Relaxed structures from a DFT study of interstitial Fe in Ga7AlAs8 (F-43m)

They can include metastable forms and reference structures, such as a clean host or a free molecule. Learned potentials proposed many of the starting structures, and made any amorphous part.

A periodic cell (Al4As32FeGa28, atomic moments summing to 2.1 μB), relaxed in r2SCAN:
65
Lattice="0 11.3396 0 -11.3396 0 0 0 0 11.3396" pbc="T T T"
Al -5.66 0.006 0.027
Ga -8.496 2.834 0.011
Ga -2.839 2.849 0.005
Ga -5.668 5.679 0.014
Al -0.001 5.669 0.027
Ga -8.496 8.505 0.01
Ga -2.824 8.512 0.012
Ga -11.33 11.337 0.013
As -7.082 1.421 1.432
As -1.403 1.439 1.404
As -9.903 4.262 1.432
As -4.25 4.265 1.427
As -7.081 7.095 1.439
As -1.411 7.097 1.431
As -9.911 9.926 1.428
As -4.247 9.919 1.439
Ga -8.505 0.005 2.85
Ga -2.847 0.002 2.823
Ga -11.311 2.869 2.835
Ga -5.674 2.855 2.837
Ga -2.84 5.686 2.843
Ga -11.329 8.517 2.844
Ga -8.497 5.682 2.862
Ga -5.665 8.507 2.866
As -9.916 1.408 4.29
As -4.277 1.436 4.261
Fe -1.399 1.461 4.26
As -7.081 4.263 4.272
As -1.407 4.295 4.261
As -9.917 7.1 4.272
As -4.252 7.087 4.279
As -7.085 9.929 4.269
As -1.387 9.935 4.28
Ga -5.668 0.001 5.69
Ga -8.501 2.843 5.689
Ga -2.861 2.88 5.698
Ga -11.33 5.684 5.696
Al -5.665 5.67 5.692
Ga -8.491 8.506 5.689
Ga -2.83 8.515 5.682
Al -11.298 11.309 5.728
As -7.084 1.421 7.106
As -1.391 1.418 7.097
As -9.913 4.264 7.103
As -4.253 4.262 7.122
As -7.074 7.089 7.107
As -1.412 7.1 7.107
As -9.894 9.907 7.129
As -4.248 9.927 7.101
Ga -8.489 0.001 8.532
Ga -2.831 0.008 8.511
Ga -11.327 2.845 8.513
Ga -5.668 2.829 8.527
Ga -8.499 5.68 8.523
Ga -2.82 5.679 8.525
Ga -11.331 8.503 8.534
Ga -5.663 8.513 8.52
As -9.916 1.421 9.937
As -4.25 1.416 9.941
As -7.082 4.258 9.938
As -1.407 4.26 9.937
As -4.248 7.094 9.94
As -7.07 9.927 9.95
As -1.412 9.931 9.934
As -9.922 7.079 9.952

A periodic cell (Al4As32FeGa28, atomic moments summing to 2.1 μB), relaxed in r2SCAN:
65
Lattice="0 11.3396 0 -11.3396 0 0 0 0 11.3396" pbc="T T T"
Al -11.333 5.643 0.001
Ga -5.652 5.65 -0.001
Ga -2.826 8.474 0.01
Ga -11.334 11.298 0.016
Al -5.653 11.302 0.002
As -7.06 1.37 1.416
As -1.402 1.385 1.426
As -9.925 4.231 1.409
Fe -7.076 4.227 1.44
As -4.209 4.225 1.423
As -7.076 7.088 1.42
As -1.401 7.061 1.422
As -9.908 9.894 1.428
As -4.238 9.893 1.424
Ga -11.318 2.802 2.841
Ga -2.821 5.657 2.849
Ga -11.331 8.48 2.838
Ga -5.649 8.478 2.849
Ga -8.497 11.322 2.845
Ga -2.818 11.304 2.837
Ga -5.608 2.776 2.869
Ga -8.52 5.68 2.865
As -9.919 1.381 4.268
As -4.228 1.367 4.28
As -7.059 4.231 4.272
As -1.405 4.221 4.252
As -9.927 7.063 4.276
As -4.243 7.059 4.269
As -7.077 9.893 4.255
As -1.404 9.894 4.262
Ga -8.496 2.804 5.668
Ga -2.818 2.813 5.679
Ga -11.337 5.623 5.682
Al -5.653 5.643 5.68
Ga -8.489 8.48 5.677
Ga -2.822 8.476 5.676
Al -11.331 11.304 5.683
Ga -5.669 11.296 5.683
As -7.078 1.385 7.089
As -1.404 1.388 7.092
As -9.908 4.222 7.093
As -4.24 4.221 7.093
As -7.074 7.06 7.089
As -1.407 7.054 7.095
As -9.911 9.891 7.094
As -4.24 9.889 7.097
Ga -11.331 2.811 8.508
Ga -5.649 2.791 8.505
Ga -2.824 5.632 8.511
Ga -8.502 5.655 8.506
Ga -11.33 8.476 8.51
Ga -5.664 8.475 8.511
Ga -8.49 11.307 8.507
Ga -2.822 11.312 8.508
As -9.926 1.372 9.923
As -4.242 1.376 9.929
As -7.071 4.227 9.897
As -1.406 4.22 9.929
As -9.921 7.058 9.929
As -4.244 7.053 9.93
As -7.076 9.895 9.927
As -1.41 9.891 9.93
Ga -8.509 2.779 11.306
Ga -2.821 2.789 11.338
Ga -8.505 8.48 11.335

A periodic cell (Al4As32FeGa28, charge +1, atomic moments summing to 2.9 μB), relaxed in r2SCAN:
65
Lattice="0 11.3396 0 -11.3396 0 0 0 0 11.3396" pbc="T T T"
As -9.911 9.872 1.35
As -7.091 1.411 1.401
As -1.418 1.406 1.384
As -9.909 4.245 1.399
As -4.242 4.251 1.405
As -7.059 7.075 1.412
As -1.43 7.055 1.377
As -4.268 9.901 1.383
Ga -8.502 0.021 2.849
Ga -5.663 2.826 2.807
Ga -8.5 5.669 2.812
Ga -2.833 5.667 2.826
Ga -11.331 8.421 2.782
Ga -5.661 8.503 2.831
Fe -11.292 11.337 2.845
Ga -2.904 11.337 2.794
Ga -11.292 2.855 2.864
As -4.255 1.421 4.242
As -1.42 4.244 4.241
As -7.043 4.282 4.215
As -9.91 7.076 4.241
As -4.236 7.094 4.245
As -7.095 9.915 4.239
As -1.419 9.906 4.2
As -9.849 1.492 4.338
Ga -11.333 5.66 5.648
Ga -5.667 11.333 5.645
Al -11.311 0.018 5.668
Ga -2.83 2.833 5.661
Ga -8.377 2.93 5.732
Al -5.647 5.681 5.664
Ga -8.496 8.498 5.661
Ga -2.839 8.483 5.696
As -7.045 1.411 7.094
As -1.415 1.411 7.064
As -9.908 4.269 7.083
As -4.241 4.253 7.072
As -7.077 7.084 7.071
As -1.39 7.079 7.077
As -9.915 9.917 7.065
As -4.248 9.932 7.07
Ga -8.504 0.003 8.475
Ga -2.833 0.008 8.487
Ga -11.327 2.826 8.469
Ga -5.634 2.839 8.508
Ga -8.489 5.682 8.503
Ga -2.827 5.671 8.481
Ga -11.317 8.5 8.491
Ga -5.655 8.499 8.477
As -9.911 1.421 9.896
As -4.228 1.417 9.929
As -7.078 4.246 9.909
As -1.38 4.268 9.879
As -9.904 7.096 9.924
As -4.248 7.079 9.901
As -7.053 9.948 9.875
As -1.433 9.899 9.883
Ga -11.334 11.304 11.249
Al -5.665 0.007 11.325
Ga -8.494 2.832 11.323
Ga -2.821 2.897 11.284
Al -11.318 5.662 11.32
Ga -5.659 5.66 11.318
Ga -8.399 8.482 11.274
Ga -2.835 8.494 11.317

A periodic cell (Al4As32FeGa28, charge +3, atomic moments summing to 4.3 μB), relaxed in r2SCAN:
65
Lattice="0 11.3396 0 -11.3396 0 0 0 0 11.3396" pbc="T T T"
Al -0.018 5.657 0.016
Ga -8.514 8.498 0.001
Ga -2.837 8.496 0.016
Al -5.675 11.314 0.016
Ga -8.501 2.833 0.1
Ga -5.593 5.74 0.075
Ga -0.083 11.251 0.082
As -7.078 1.391 1.433
As -1.432 1.417 1.431
As -4.245 4.228 1.426
As -9.942 4.255 1.434
As -7.106 7.087 1.427
As -1.421 7.078 1.42
As -9.916 9.904 1.432
As -4.255 9.911 1.42
Ga -11.338 2.819 2.836
Ga -5.673 2.827 2.832
Ga -8.506 5.66 2.834
Ga -2.835 5.683 2.836
Ga -5.652 8.498 2.836
Ga -0.018 8.496 2.836
Ga -8.513 11.336 2.836
Ga -2.838 11.314 2.836
As -4.244 1.424 4.244
As -1.427 4.226 4.245
As -7.069 4.263 4.239
As -9.91 7.089 4.245
As -7.108 9.906 4.245
As -9.952 1.382 4.252
As -4.259 7.075 4.257
As -1.421 9.912 4.254
Ga -8.506 2.825 5.553
Ga -0.076 5.742 5.59
Ga -2.837 8.498 5.65
Ga -5.591 11.257 5.588
Ga -2.834 2.828 5.675
Al -5.666 5.666 5.666
Ga -8.505 8.498 5.675
Al -0.017 11.315 5.676
As -7.084 1.405 7.084
As -1.433 1.392 7.078
As -9.927 4.25 7.082
As -4.24 4.263 7.071
As -7.068 7.093 7.07
As -1.428 7.088 7.105
As -9.942 9.897 7.079
As -4.245 9.908 7.105
Fe -8.528 2.807 8.516
Ga -5.555 2.826 8.508
Ga -0.094 2.831 8.501
Ga -2.834 5.66 8.506
Ga -8.507 5.781 8.508
Ga -5.672 8.501 8.505
Ga 0.001 8.495 8.513
Ga -8.502 11.233 8.501
Ga -2.836 11.336 8.513
As -9.943 1.385 9.947
As -7.087 4.248 9.925
As -1.434 4.253 9.94
As -4.246 7.087 9.91
As -7.08 9.897 9.941
As -1.431 9.902 9.914
As -4.252 1.382 9.951
As -9.951 7.083 9.952
Ga -2.837 2.819 11.338

A periodic cell (Al4As32FeGa28, charge +3, atomic moments summing to 4.3 μB), relaxed in r2SCAN with forces of up to 0.36 eV/Å left:
65
Lattice="0 11.3396 0 -11.3396 0 0 0 0 11.3396" pbc="T T T"
Al -5.665 0.092 0.038
Ga -2.833 2.834 0.027
Ga -5.668 5.56 0.026
Ga -8.599 8.496 0.024
Ga -2.701 8.497 0.025
Ga -11.329 11.337 0.036
Ga -8.491 2.837 0.054
Al -11.327 5.664 0.052
Fe -5.613 8.514 0.1
As -1.399 1.429 1.437
As -7.091 1.421 1.476
As -9.918 4.244 1.457
As -4.233 4.236 1.471
As -7.109 7.052 1.46
As -1.397 7.066 1.479
As -9.922 9.934 1.469
As -4.212 9.941 1.461
Ga -8.506 0.01 2.884
Ga -11.327 2.832 2.888
Ga -5.666 2.834 2.872
Ga -2.825 5.66 2.884
Ga -11.325 8.502 2.87
Ga -5.665 8.486 2.946
Ga -2.727 0.087 2.961
Ga -8.568 5.591 2.967
As -9.921 1.41 4.3
As -4.254 1.428 4.301
As -7.064 4.237 4.306
As -1.409 4.249 4.293
As -9.926 7.097 4.306
As -4.243 7.055 4.302
As -7.1 9.924 4.29
As -1.388 9.905 4.305
Al -11.32 0.005 5.722
Ga -8.507 2.829 5.703
Ga -2.802 2.835 5.716
Ga -11.333 5.654 5.709
Al -5.664 5.659 5.718
Ga -8.494 8.501 5.71
Ga -2.836 8.505 5.688
Ga -5.66 11.328 5.689
As -7.056 1.419 7.107
As -1.4 1.415 7.128
As -9.913 4.247 7.123
As -4.248 4.246 7.125
As -7.095 7.066 7.117
As -1.41 7.099 7.106
As -9.904 9.907 7.132
As -4.225 9.939 7.104
Ga -5.656 8.503 8.432
Ga -2.822 0.013 8.528
Ga -8.548 0.084 8.478
Ga -11.324 2.834 8.527
Ga -5.651 2.83 8.536
Ga -2.734 5.594 8.474
Ga -8.506 5.664 8.534
Ga -11.331 8.502 8.53
As -4.232 1.419 9.945
As -7.102 4.226 9.934
As -9.941 7.061 9.939
As -1.393 9.944 9.932
As -9.915 1.426 9.985
As -1.391 4.239 9.983
As -4.249 7.072 9.958
As -7.075 9.903 9.968

A periodic cell (Al4As32FeGa28, charge +2, atomic moments summing to 3.6 μB), relaxed in r2SCAN with forces of up to 0.19 eV/Å left:
65
Lattice="0 11.3396 0 -11.3396 0 0 0 0 11.3396" pbc="T T T"
Ga -2.832 2.788 -0.001
Al -0.007 5.628 0.011
Ga -2.823 8.475 0.005
Al -5.668 11.289 0.008
Ga -0.024 11.263 0.034
Ga -8.495 2.802 0.085
Ga -5.584 5.711 0.057
As -7.072 1.365 1.429
As -1.416 1.379 1.417
As -9.934 4.22 1.429
As -4.236 4.207 1.424
As -7.088 7.058 1.423
As -1.41 7.056 1.414
As -9.907 9.879 1.421
As -4.245 9.884 1.413
Ga -11.338 2.789 2.832
Ga -5.667 2.799 2.828
Ga -8.498 5.628 2.826
Ga -2.825 5.655 2.833
Ga -5.646 8.471 2.833
Ga -0.003 8.476 2.828
Ga -8.502 11.304 2.835
Ga -2.823 11.288 2.827
As -4.227 1.4 4.232
As -7.067 4.23 4.241
As -1.414 4.208 4.242
As -9.895 7.067 4.232
As -7.088 9.881 4.244
As -9.937 1.361 4.251
As -4.249 7.049 4.253
As -1.412 9.883 4.25
Ga -8.497 2.801 5.585
Ga -0.043 5.712 5.589
Ga -5.581 11.25 5.587
Ga -2.824 2.802 5.67
Al -5.658 5.637 5.662
Ga -8.496 8.471 5.67
Ga -2.829 8.467 5.653
Al -0.005 11.29 5.67
As -7.072 1.333 7.075
As -1.427 1.364 7.074
As -9.954 4.223 7.076
As -4.24 4.229 7.072
As -7.066 7.057 7.071
As -1.418 7.054 7.093
As -9.934 9.867 7.076
As -4.24 9.88 7.094
Fe -8.45 2.825 8.479
Ga -5.585 2.8 8.503
Ga -0.08 2.801 8.496
Ga -2.824 5.625 8.503
Ga -8.499 5.715 8.502
Ga -11.337 8.464 8.507
Ga -5.666 8.47 8.501
Ga -8.496 11.21 8.498
Ga -2.83 11.303 8.507
As -9.919 1.378 9.92
As -4.249 1.358 9.939
As -1.424 4.219 9.938
As -9.938 7.049 9.941
As -4.229 7.063 9.902
As -7.072 9.867 9.936
As -1.414 9.882 9.915
As -7.071 4.231 9.969
Ga -8.503 8.462 11.338

A periodic cell (Al4As32FeGa28, charge +2, atomic moments summing to 3.6 μB), relaxed in r2SCAN:
65
Lattice="0 11.3396 0 -11.3396 0 0 0 0 11.3396" pbc="T T T"
Ga -8.518 2.796 0.004
Ga -5.689 5.543 0.004
Al -0.026 5.623 0.007
Ga -2.772 8.48 0.002
Ga -0.011 11.297 0
As -7.11 1.384 1.426
As -1.41 1.405 1.395
As -9.942 4.212 1.406
As -4.259 4.201 1.437
As -1.427 7.041 1.432
As -7.104 7.051 1.415
As -9.949 9.897 1.436
As -4.258 9.901 1.476
Ga -5.694 2.798 2.839
Ga -0.003 2.81 2.845
Ga -2.853 5.637 2.84
Ga -0.017 8.47 2.84
Ga -8.526 11.318 2.84
Ga -2.765 0.06 2.892
Ga -8.559 5.599 2.863
Ga -5.679 8.461 2.922
As -1.434 4.222 4.247
As -9.943 1.38 4.258
As -4.278 1.394 4.263
As -7.102 4.215 4.254
As -4.265 7.027 4.28
As -9.944 7.056 4.256
As -7.118 9.896 4.259
As -1.428 9.883 4.258
Ga -8.531 2.809 5.66
Ga -2.836 2.81 5.668
Al -5.698 5.623 5.678
Ga -0.01 5.625 5.663
Ga -8.523 8.47 5.667
Ga -2.856 8.475 5.665
Ga -5.683 11.296 5.664
Al -0.016 11.312 5.673
As -7.079 1.403 7.064
As -1.426 1.393 7.08
As -9.936 4.223 7.086
As -4.275 4.215 7.084
As -7.122 7.04 7.083
As -1.412 7.078 7.067
As -9.937 9.883 7.082
As -4.251 9.907 7.085
Ga -8.574 0.059 8.425
Ga -2.763 5.584 8.421
Ga -5.682 8.473 8.426
Ga -5.676 2.801 8.507
Ga -0.012 2.809 8.491
Ga -8.531 5.635 8.508
Ga -0.006 8.476 8.508
Ga -2.839 11.331 8.496
As -9.948 1.393 9.936
As -4.263 1.382 9.917
As -7.118 4.203 9.91
As -1.431 4.209 9.93
As -9.965 7.029 9.919
As -4.261 7.007 9.914
As -7.161 9.891 9.911
As -1.429 9.905 9.906
Al -5.688 0.019 11.334
Ga -2.857 2.801 11.335
Ga -8.611 8.462 11.337
Fe -5.614 8.546 11.282

A periodic cell (Al4As32FeGa28, charge +1, atomic moments summing to 2.9 μB), relaxed in r2SCAN:
65
Lattice="0 11.3396 0 -11.3396 0 0 0 0 11.3396" pbc="T T T"
Ga -2.823 2.842 0.019
Al -11.309 5.671 0.025
Ga -5.621 5.688 0.019
Ga -8.477 8.504 0.015
Ga -2.796 8.487 0.033
Al -5.658 11.329 0.015
Ga -11.301 0.037 0.099
Ga -8.363 2.901 0.058
As -9.879 4.255 1.423
As -4.224 4.26 1.441
As -7.054 7.092 1.429
As -1.363 7.097 1.443
As -9.891 9.915 1.447
As -4.216 9.927 1.412
As -7.03 1.415 1.456
As -1.417 1.436 1.456
Ga -8.485 0.014 2.848
Ga -11.287 2.835 2.842
Ga -8.467 5.669 2.843
Ga -2.803 5.688 2.84
Ga -5.616 8.501 2.833
Ga -2.827 0 2.852
Ga -5.626 2.846 2.873
Ga -11.309 8.515 2.877
As -1.352 4.281 4.238
As -7.022 9.947 4.234
As -9.898 1.415 4.277
As -4.22 1.415 4.288
As -7.06 4.255 4.272
As -9.881 7.081 4.266
As -4.226 7.08 4.27
As -1.414 9.927 4.268
Ga -2.784 2.879 5.619
Ga -8.347 8.44 5.601
Ga -5.65 0.009 5.705
Ga -8.475 2.836 5.679
Al -5.623 5.648 5.682
Ga -11.298 5.677 5.691
Ga -2.819 8.504 5.678
Al -11.299 11.302 5.66
As -9.863 9.824 6.995
As -7.081 1.42 7.114
As -1.387 1.434 7.116
As -4.202 4.233 7.091
As -9.884 4.259 7.102
As -7.02 7.067 7.111
As -1.405 7.08 7.091
As -4.235 9.918 7.103
Fe -11.2 0.011 8.521
Ga -2.867 0.026 8.514
Ga -5.634 2.832 8.51
Ga -8.476 5.681 8.514
Ga -2.826 5.678 8.513
Ga -11.279 8.447 8.482
Ga -5.657 8.524 8.533
Ga -8.52 11.326 8.502
Ga -11.32 2.926 8.563
As -7.024 4.285 9.915
As -9.891 7.078 9.947
As -4.221 7.109 9.933
As -7.095 9.936 9.934
As -1.361 9.947 9.923
As -4.247 1.421 9.958
As -9.898 1.503 10.021
As -1.425 4.288 9.962

A periodic cell (Al4As32FeGa28, charge +1, atomic moments summing to 2.9 μB), relaxed in r2SCAN with forces of up to 0.10 eV/Å left:
65
Lattice="0 11.3396 0 -11.3396 0 0 0 0 11.3396" pbc="T T T"
Ga -8.602 8.626 0.112
As -7.121 1.383 1.392
As -1.464 1.418 1.399
As -9.957 4.218 1.4
As -4.298 4.23 1.407
As -7.136 7.089 1.4
As -1.442 7.056 1.383
As -4.267 9.906 1.396
As -10.037 9.966 1.466
Ga -8.535 0.003 2.838
Ga -5.718 2.806 2.815
Ga -0.036 2.816 2.822
Ga -8.552 5.634 2.81
Ga -2.874 5.662 2.807
Ga -5.673 8.497 2.812
Ga -0.068 8.463 2.837
Ga -2.864 11.33 2.816
As -9.97 1.395 4.243
As -4.286 1.402 4.229
As -7.124 4.234 4.227
As -1.464 4.237 4.218
As -9.958 7.063 4.227
As -4.287 7.063 4.239
As -7.119 9.896 4.221
As -1.465 9.904 4.237
Ga -8.542 2.812 5.63
Ga -2.861 2.813 5.641
Al -5.687 5.625 5.641
Ga -0.057 5.66 5.628
Ga -8.552 8.5 5.634
Ga -5.72 11.334 5.628
Al -0.045 11.314 5.647
Ga -2.875 8.49 5.653
As -10.017 4.189 7.032
As -7.123 7.057 7.027
As -4.286 9.933 7.05
As -7.125 1.404 7.057
As -1.461 1.385 7.059
As -4.272 4.227 7.059
As -1.44 7.079 7.066
As -9.955 9.91 7.052
Ga -8.559 5.535 8.379
Ga -5.659 8.497 8.441
Ga -5.672 2.796 8.46
Ga -0.06 2.785 8.495
Ga -2.838 5.63 8.46
Ga -11.338 8.487 8.479
Ga -8.548 11.327 8.46
Ga -2.861 11.322 8.493
As -9.958 1.39 9.901
As -4.289 1.385 9.907
As -7.124 4.191 9.887
As -1.443 4.23 9.906
As -9.901 7.078 9.921
Fe -7.289 7.125 9.854
As -4.249 7.064 9.889
As -7.139 9.91 9.907
As -1.437 9.892 9.894
Ga -0.068 0.006 11.308
Ga -8.553 2.795 11.336
Ga -2.882 2.822 11.314
Ga -5.678 5.633 11.315
Al -0.011 5.637 11.321
Ga -2.848 8.498 11.33
Al -5.693 11.306 11.329

A periodic cell (Al8As64FeGa56, charge +2, atomic moments summing to 3.6 μB), relaxed in r2SCAN with forces of up to 0.15 eV/Å left:
129
Lattice="-11.3396 0 11.3396 0 11.3396 11.3396 -11.3396 11.3396 0" pbc="T T T"
Ga -2.831 2.831 0
Ga -8.506 8.504 0.002
Ga -11.339 11.34 0.005
As -1.417 1.416 1.417
As -4.252 4.249 1.414
As -7.086 7.083 1.415
As -9.923 9.921 1.416
Ga -5.656 2.837 2.844
Ga -8.504 5.679 2.838
Ga -2.837 5.654 2.839
Ga -11.342 8.51 2.834
Ga -5.681 8.505 2.834
Ga -14.169 11.335 2.834
Ga -8.51 11.341 2.832
Ga -11.336 14.169 2.831
As -7.085 4.254 4.247
As -9.922 7.089 4.249
As -4.256 7.084 4.238
As -7.09 9.922 4.248
As -9.921 12.757 4.25
As -4.247 1.415 4.252
As -1.416 4.246 4.25
As -12.754 9.923 4.253
Ga -2.837 2.837 5.67
Ga -8.438 2.885 5.749
Ga -11.336 5.683 5.665
Al -5.672 5.675 5.67
Ga -2.898 8.432 5.749
Ga -8.505 8.505 5.666
Ga -16.991 11.344 5.673
Al -11.342 11.347 5.659
Ga -5.682 11.338 5.662
Ga -8.504 14.17 5.664
Ga -11.343 16.992 5.67
As -7.071 1.4 7.106
As -9.937 4.26 7.095
As -4.256 4.26 7.078
As -12.762 7.081 7.085
As -7.087 7.09 7.082
As -1.399 7.074 7.102
As -15.593 9.91 7.085
As -9.928 9.925 7.071
As -4.26 9.941 7.095
As -12.76 12.756 7.079
As -7.085 12.756 7.085
As -9.918 15.589 7.085
Ga -11.339 2.833 8.519
Ga -5.662 2.849 8.504
Ga -8.492 5.67 8.5
Ga -2.843 5.662 8.506
Ga -11.334 8.504 8.479
Ga -5.669 8.495 8.501
Ga -19.843 11.334 8.522
Ga -14.181 11.346 8.483
Ga -8.507 11.33 8.482
Ga -2.827 11.341 8.516
Ga -11.351 14.178 8.486
Ga -8.506 17.006 8.506
Ga -11.335 19.849 8.517
As -9.921 1.415 9.925
As -12.756 4.252 9.925
As -7.088 4.253 9.922
As -15.595 7.074 9.915
As -9.938 7.08 9.91
As -4.251 7.09 9.92
As -18.424 9.915 9.926
As -12.779 9.9 9.897
As -7.075 9.944 9.914
As -1.415 9.922 9.926
As -15.6 12.745 9.912
As -9.91 12.771 9.9
As -4.25 12.757 9.921
As -12.744 15.598 9.921
As -7.082 15.587 9.917
As -9.917 18.427 9.919
Ga -11.345 11.334 11.231
Ga -8.506 2.834 11.34
Al -11.339 5.661 11.339
Ga -5.666 5.669 11.327
Ga -8.42 8.423 11.254
Ga -14.187 8.493 11.331
Ga -2.834 8.507 11.341
Al -17.027 11.349 11.334
Al -5.655 11.345 11.342
Ga -14.23 14.223 11.28
Ga -8.502 14.181 11.334
Al -11.345 17.032 11.334
Ga -5.671 17.004 11.34
As -9.927 4.25 12.75
As -12.773 7.075 12.744
As -15.613 9.909 12.731
As -9.904 9.907 12.725
As -12.766 12.77 12.744
As -7.076 12.773 12.747
As -9.91 15.616 12.732
As -7.077 7.078 12.772
As -4.251 9.926 12.752
As -18.432 12.756 12.755
As -15.598 15.598 12.763
As -12.758 18.432 12.756
Fe -11.314 11.319 14.143
Ga -11.349 8.417 14.186
Ga -14.264 11.315 14.18
Ga -8.415 11.338 14.18
Ga -17.027 14.177 14.166
Ga -11.325 14.269 14.172
Ga -19.846 16.987 14.168
Ga -14.178 17.025 14.166
Ga -16.989 19.847 14.168
As -9.907 7.071 15.606
As -12.786 9.915 15.62
As -7.071 9.905 15.611
As -15.604 12.772 15.596
As -9.91 12.798 15.599
As -18.425 15.592 15.595
As -12.773 15.607 15.6
As -15.593 18.425 15.594
Ga -14.176 14.176 17.015
Al -17.009 17.01 17.005
Ga -19.837 19.834 17.023
Ga -14.169 19.844 17.002
Al -11.332 11.335 17.069
As -9.909 9.913 18.432
As -12.758 12.764 18.431
As -15.597 15.591 18.42
As -18.422 18.416 18.43
Ga -17.003 14.17 19.84
Ga -14.174 16.997 19.841
Ga -17.014 19.84 19.846

A periodic cell (Al8As64FeGa56, charge +2, atomic moments summing to 3.6 μB), relaxed in r2SCAN with forces of up to 0.20 eV/Å left:
129
Lattice="-11.3396 0 11.3396 0 11.3396 11.3396 -11.3396 11.3396 0" pbc="T T T"
Ga -11.338 11.338 0.008
As -1.416 1.416 1.416
As -4.25 4.25 1.408
As -7.088 7.089 1.408
As -9.923 9.923 1.418
Ga -5.651 2.83 2.834
Ga -8.507 5.689 2.832
Ga -2.831 5.652 2.836
Ga -11.343 8.512 2.831
Ga -5.688 8.507 2.833
Ga -14.164 11.336 2.833
Ga -8.513 11.343 2.832
Ga -11.336 14.164 2.834
As -4.243 1.415 4.248
As -1.415 4.243 4.248
As -7.079 4.26 4.228
As -9.925 7.094 4.248
As -4.262 7.077 4.233
As -7.095 9.925 4.248
As -12.755 9.923 4.25
As -9.925 12.753 4.252
Ga -8.422 2.91 5.749
Ga -11.341 5.687 5.662
Al -5.669 5.665 5.674
Ga -14.17 8.508 5.661
Ga -8.506 8.505 5.666
Ga -16.989 11.34 5.665
Al -11.339 11.337 5.659
Ga -5.687 11.339 5.662
Ga -14.172 14.172 5.67
Ga -8.51 14.168 5.662
Ga -11.342 16.989 5.665
Ga -2.911 8.422 5.75
As -7.072 1.395 7.1
As -9.944 4.262 7.095
As -4.251 4.251 7.081
As -12.761 7.087 7.085
As -7.087 7.086 7.076
As -1.397 7.072 7.101
As -15.591 9.917 7.085
As -9.923 9.924 7.075
As -4.262 9.943 7.096
As -12.752 12.752 7.073
As -7.086 12.761 7.084
As -9.918 15.592 7.084
Ga -11.341 2.827 8.519
Ga -5.662 2.845 8.509
Ga -8.493 5.672 8.502
Ga -11.334 8.506 8.482
Ga -5.673 8.493 8.502
Ga -19.849 11.338 8.521
Ga -14.177 11.348 8.483
Ga -8.506 11.335 8.482
Ga -2.829 11.342 8.52
Ga -11.349 14.176 8.483
Ga -14.184 17.001 8.51
Ga -11.339 19.848 8.522
As -9.924 1.416 9.93
As -7.09 4.25 9.922
As -12.76 4.251 9.921
As -15.593 7.085 9.918
As -9.94 7.077 9.913
As -4.249 7.091 9.923
As -18.43 9.918 9.92
As -12.774 9.906 9.896
As -7.079 9.939 9.911
As -1.416 9.925 9.929
As -15.597 12.744 9.919
As -9.907 12.775 9.897
As -4.255 12.759 9.921
As -12.746 15.594 9.919
As -7.083 15.596 9.916
As -9.919 18.427 9.921
Ga -11.342 11.343 11.238
Al -11.334 5.65 11.338
Ga -17.008 5.669 11.337
Ga -5.666 5.667 11.327
Ga -8.427 8.427 11.27
Ga -14.179 8.499 11.331
Al -17.027 11.342 11.332
Al -5.653 11.333 11.337
Ga -19.844 14.172 11.343
Ga -14.227 14.224 11.3
Ga -8.498 14.181 11.327
Ga -2.829 14.167 11.337
Al -11.344 17.023 11.332
Ga -14.171 19.844 11.343
Ga -8.511 19.848 11.338
As -12.765 7.071 12.74
As -15.613 9.908 12.735
As -9.908 9.906 12.71
As -12.764 12.763 12.736
As -7.074 12.766 12.738
As -9.907 15.611 12.734
As -9.924 4.244 12.757
As -7.072 7.072 12.772
As -4.244 9.925 12.755
As -18.43 12.753 12.754
As -15.603 15.603 12.769
As -12.751 18.43 12.754
Ga -11.338 8.418 14.182
Ga -14.27 11.335 14.176
Fe -11.301 11.302 14.197
Ga -8.417 11.338 14.181
Ga -17.033 14.18 14.166
Ga -11.335 14.271 14.174
Ga -19.844 16.988 14.167
Ga -14.18 17.034 14.165
Ga -16.986 19.843 14.166
As -9.904 7.072 15.606
As -12.803 9.904 15.602
As -7.072 9.902 15.605
As -15.609 12.779 15.602
As -9.907 12.796 15.606
As -18.431 15.592 15.597
As -12.78 15.61 15.601
As -15.593 18.428 15.599
Ga -14.182 14.182 17.02
Al -17.009 17.006 17.005
Ga -19.833 19.832 17.023
Al -11.332 11.328 17.072
As -9.909 9.907 18.436
As -12.763 12.761 18.427
As -15.596 15.598 18.429
As -18.417 18.418 18.429
Ga -17.007 14.173 19.841
Ga -19.846 17.012 19.842
Ga -14.173 17.007 19.842
Ga -17.012 19.845 19.843
